Simulation summary

At the LDA level, Cd3ZnSe3S in Pm shows a Cd$_3$ZnSe$_4$–Cd$_3$ZnS$_4$ mixing energy (Pmm2 endmembers as reference) of 2.083 meV/atom.